MgBeSi₂P₄ (I-4); SCAN; harmonic average of the effective mass of holes over crystal directions 0.405 m_e
Pb₂CdSeTe₂ (C2/m); r2SCAN; harmonic average of the effective mass of holes over crystal directions 0.253 m_e
Sc₂In₂Ga₃N₇ (Cm); PBEsol (remark: doubtful); harmonic average of the effective mass of holes over crystal directions 0.688 m_e
Hf₃S₃Se₂Te (R3); r²SCAN+D3(BJ); harmonic average of the effective mass of holes over crystal directions 0.289 m_e